DFT results

We ran r2SCAN+rVV10 on the reaction CH3* → CH2* + H* (decomposition of an adsorbed fragment; the group's H moves to a surface Al atom that is two bonds from its site, and its C atom bonds to a surface As atom that is bonded to its site) at two bonded surface atoms (Al-CH3 and As-H) on otherwise clean AlAs(110) (1.36 nm² cell) and found that its TS bond length of the new H-Al bond is 1.67 Å, its TS bond length of the new C-As bond is 2.94 Å, its TS bond length of the scissile C-H bond is 2.11 Å and its lower bound for the imaginary frequency ν‡ at the saddle point is 731 cm⁻¹.